compound; case; theory; remark; quadrupole coupling C_Q of ¹⁷O [MHz]; field-gradient asymmetry η
amorphous InGaZnO4; "O atom (bonded to 1 In and 2 Ga; 3.44 Å from the defect) at an O vacancy holding one H (charge +1; as H on metal; the missing O was bonded to 3 In and 1 Zn; nearest metals Zn at 1.8 Å, In at 2.2 Å, In at 2.3 Å, In at 2.5 Å and Zn at 3.0 Å)"; DFT (r2SCAN); "such values missed their lab check; a learned potential made the glass"; 4.50; 0.52